We ran r²SCAN on monoclinic BaAg2ZrF8 [P2/m, No. 10] and found that its C11 is 50.2 GPa, its C12 is 34.7 GPa, its C13 is 29.1 GPa, its C22 is 114 GPa, its C23 is 36.1 GPa and its C33 is 64.8 GPa. We ran r2SCAN+rVV10 on triclinic PdSe6Br2 [P-1, No. 2] and found that its C11 is 21.8 GPa, its C12 is 14.0 GPa, its C13 is 9.5 GPa, its C22 is 38.2 GPa, its C23 is 21.2 GPa and its C33 is 71.7 GPa. We ran r²SCAN on orthorhombic CaZn2Si2O7·H2O [Aea2, No. 41] and found that its C44 is 42.2 GPa, its C55 is 48.1 GPa and its C66 is 37.1 GPa. When Sr2CrO4Cl [Pbcm] is calculated with r2SCAN+U, the C11 is 110 GPa, the C12 is 29.8 GPa, the C13 is 13.5 GPa, the C22 is 116 GPa, the C23 is 34.0 GPa and the C33 is 109 GPa. When monoclinic La3Zn4Si2 [C2/m, No. 12] is calculated with r²SCAN, the C11 is 123 GPa, the C12 is 46.7 GPa, the C13 is 31.5 GPa, the C22 is 132 GPa, the C23 is 53.8 GPa and the C33 is 129 GPa. We ran r²SCAN on monoclinic InAl2CrS6 [C2/c, No. 15] and found that its C44 is 47.2 GPa, its C55 is 40.8 GPa, its C66 is 35.7 GPa, its C15 is 4.1 GPa, its C25 is 9.6 GPa and its C35 is -9.4 GPa. When MgTiV(PO4)3 [Cc] is calculated with r2SCAN+U, the C44 is 62.5 GPa, the C55 is 57.0 GPa, the C66 is 56.2 GPa, the C15 is -0.4 GPa, the C25 is 9.8 GPa and the C35 is 20.2 GPa. When cubic MgPdCuSi [F-43m, No. 216] is calculated with r²SCAN, the C11 is 148 GPa, the C12 is 120 GPa and the C44 is 49.7 GPa. When double perovskite Sr2TmRuO6 is calculated with r²SCAN, the C44 is 73.6 GPa, the C55 is 68.3 GPa, the C66 is 98.0 GPa, the C15 is -3.0 GPa, the C25 is 1.3 GPa and the C35 is 0.1 GPa. We ran r²SCAN on orthorhombic TbNiSi2 [Cmcm, No. 63] and found that its C11 is 201 GPa, its C12 is 97.1 GPa, its C13 is 68.5 GPa, its C22 is 213 GPa, its C23 is 109 GPa and its C33 is 234 GPa. We ran r²SCAN on Ta2Pd3Pt2 [C2/m] and found that its C46 is 4.9 GPa. When monoclinic TlBS3 [P2_1/c, No. 14] is calculated with r²SCAN, the C46 is -0.2 GPa. We ran r²SCAN on cubic AlTi3N4 [Pm-3m, No. 221] and found that its C11 is 558 GPa, its C12 is 152 GPa and its C44 is 198 GPa. When tetragonal La5ZnGa2 [I4/mcm, No. 140] is calculated with r²SCAN, the C11 is 62.6 GPa, the C12 is 35.7 GPa, the C13 is 32.3 GPa, the C33 is 39.9 GPa, the C44 is 20.6 GPa and the C66 is 17.8 GPa. We ran r2SCAN+rVV10 on monoclinic C4H10Bi [P2_1/c, No. 14] and found that its C44 is 4.7 GPa, its C55 is 6.7 GPa, its C66 is 7.7 GPa, its C15 is -0.9 GPa, its C25 is -0.2 GPa and its C35 is 2.0 GPa. We ran r2SCAN+rVV10 on PtAsSe4 [C2/m] and found that its C44 is 43.9 GPa, its C55 is 24.7 GPa, its C66 is 12.2 GPa, its C15 is -21.4 GPa, its C25 is 0.3 GPa and its C35 is -23.5 GPa. We ran r²SCAN on tetragonal TiTaWRh [P4mm, No. 99] and found that its C11 is 323 GPa, its C12 is 217 GPa, its C13 is 147 GPa, its C33 is 373 GPa, its C44 is 61.0 GPa and its C66 is 57.7 GPa. When orthorhombic K2PbCu(NO2)6 [Fmmm, No. 69] is calculated with r²SCAN, the C11 is 74.0 GPa, the C12 is 23.8 GPa, the C13 is 14.4 GPa, the C22 is 72.5 GPa, the C23 is 14.5 GPa and the C33 is 61.9 GPa. We ran r²SCAN on triclinic Y4Zr3O12 [P1, No. 1] and found that its C45 is -1.3 GPa, its C46 is 0.9 GPa and its C56 is 3.8 GPa. We ran r²SCAN on orthorhombic CaP3O9 [C222_1, No. 20] and found that its C11 is 110 GPa, its C12 is 49.0 GPa, its C13 is 21.8 GPa, its C22 is 102 GPa, its C23 is 12.5 GPa and its C33 is 95.9 GPa. When hexagonal SrAu3Ga [P6_3/mmc, No. 194] is calculated with r²SCAN, the C11 is 112 GPa, the C12 is 79.2 GPa, the C13 is 55.1 GPa, the C33 is 95.5 GPa and the C44 is 18.4 GPa. When hexagonal Y3Mg3Au2Zn [P-62m, No. 189] is calculated with r²SCAN, the C11 is 100 GPa, the C12 is 48.5 GPa, the C13 is 62.6 GPa, the C33 is 88.6 GPa and the C44 is 48.7 GPa. We ran r²SCAN on orthorhombic Zr2PdAu [Pmc2_1, No. 26] and found that its C44 is 14.9 GPa, its C55 is 63.2 GPa and its C66 is 71.9 GPa. We ran r2SCAN+rVV10 on C4H7LiO2 [P21/c] and found that its C46 is -2.2 GPa.